Within HSE06, NiPtZn<sub>3</sub> in No. 15 (remark: doubtful: it includes the strain energy of another functional's geometry) is found to have a ΔE<sub>f</sub> of -0.41 eV atom⁻¹.

AlCInSc<sub>2</sub> in No. 123 was studied in SevenNet-l3i5 (machine-learned potential), where its ΔE<sub>f</sub> equals -0.51 eV atom⁻¹.

Zr4PdAg in P4/mmm was studied in PBEsol, where its ΔE<sub>f</sub> equals -0.31 eV atom⁻¹.

InSn in No. 141 was studied in BEEF-vdW (remark: doubtful: it includes the strain energy of another functional's geometry), where its ΔE<sub>f</sub> equals 0.04 eV atom⁻¹.

Within PBEsol, lithium phosphate in No. 121 is found to have a ΔE<sub>f</sub> of -2.47 eV atom⁻¹. Experiment gives Li3PO4 (phase not stated) a formation enthalpy of -2095.8 kJ/mol (298.15 K).

Within SevenNet-l3i5 (machine-learned potential), α-PbO2-type GeO2 in Pbcn is found to have a ΔE<sub>f</sub> of -1.57 eV atom⁻¹. In the lab, GeO2 (phase not stated) shows a formation enthalpy of -580 kJ/mol (298 K).

Within SevenNet-l3i5+D3(BJ) (machine-learned potential), SiTe in Cmc21 (remark: doubtful) is found to have a ΔE<sub>f</sub> of -0.04 eV atom⁻¹.

Rb2Al3 in I4/mmm was studied in PBEsol, where its ΔE<sub>f</sub> equals 0.07 eV atom⁻¹.

A sheet of Pt4S3Se5 in Cm (1 layer) was studied in r2SCAN+D3(BJ), where its ΔE<sub>f</sub> equals -0.36 eV atom⁻¹.

Al<sub>2</sub>Cu<sub>2</sub>SSe<sub>2</sub>Te in No. 1 was studied in PBEsol, where its ΔE<sub>f</sub> equals -0.56 eV atom⁻¹.

Within PBEsol, Ba<sub>2</sub>MnOS<sub>5</sub>Sr in No. 107 is found to have a ΔE<sub>f</sub> of -1.42 eV atom⁻¹.

H<sub>4</sub>HfS<sub>4</sub>Zr in No. 12 was studied in PET-OMAD-S+D3(BJ) (machine-learned potential), where its ΔE<sub>f</sub> equals -0.98 eV atom⁻¹.

Within rVV10, a sheet of Hf<sub>4</sub>S<sub>8</sub>Se<sub>2</sub>V in No. 8 (1-layer-thick film) is found to have a ΔE<sub>f</sub> of -1.35 eV atom⁻¹.

Within vdW-DF3-opt2, Sc2Zr3C4 in C2/m (remark: doubtful: it includes the strain energy of another functional's geometry) is found to have a ΔE<sub>f</sub> of -0.82 eV atom⁻¹.

SSb<sub>4</sub>Te<sub>5</sub> in No. 8 was studied in SevenNet-0+D3(BJ) (machine-learned potential), where its ΔE<sub>f</sub> equals -0.16 eV atom⁻¹.

Within rev-vdW-DF2, HfPdSi in No. 189 (remark: doubtful: it includes the strain energy of another functional's geometry) is found to have a ΔE<sub>f</sub> of -0.93 eV atom⁻¹.